Calculated properties

Crystal, Symmetry, System, Theory, Result
Au4InSnSb2, I4/mmm, 121Sb Mössbauer parameters, r2SCAN meta-GGA, Sb IS vs. InSb -1.74 mm/s; quadrupolar coupling constant at the Sb nucleus -1.79 mm/s; electric field gradient (EFG) V_zz at antimony nuclei 4.08 ×10²¹ V/m²; η_Q(Sb) 0.00
Li3ScTi2Se6, C2/m, -, r2SCAN meta-GGA, electronic DOS at the Fermi energy 0.089 per eV per atom
CaRu2Ga2C, P4/mmm, -, r2SCAN meta-GGA, electronic DOS at the Fermi energy 0.22 per eV per atom
RbNdSeS, R3m, -, r2SCAN+rVV10, m_n* parallel to the (001) plane 0.49 mₑ; conduction-band effective mass along c 0.71 mₑ